Simulation summary

According to r2SCAN, SnTaO3F [Pna2_1] has a magnetic moment of 0.0 μB/atom.